Computed values

| formula | system | method | remark | result |
|---|---|---|---|---|
| bare (111) face of copper | reaction Cu(dmap)2 → Cu(dmap)* + dmap* (Cu(dmap)2 = bis(1-dimethylamino-2-propoxo)copper), 1.48 nm² surface unit cell | optB88-vdW//r2SCAN+rVV10 | r2SCAN+rVV10 missed its lab check on barriers; a higher saddle may lie on the way | transition-state energy referenced to the reactants at infinite separation -1.91 eV |
| TiN(111), with a full layer of O in the places of the next N, and H on one O in three, carrying the product of O-H* + Ru(dmbd)(CO)3 → O-Ru(CO)3(dmbd·H)* | reaction Ru(CO)3(dmbd·H)* + H2 → Ru(CO)2(dmbd·H)(H2)* + CO, 0.93 nm² cell | r2SCAN+rVV10 | not checked against measurements | transition-state energy referenced to the reactants at infinite separation 0.48 eV; net reaction energy with reactants and products at infinite separation 0.72 eV |